First-principles data

H2O2 adsorbed on Rh(111) precovered with 2.5 Me-amd per nm², 1.57 nm² cell, Me-amd: N,N'-dimethylacetamidinate / rev-vdW-DF2 / O–H bond length in the adsorbate: 1.00 angstrom / oxygen–oxygen bond length in the adsorbate: 1.47 angstrom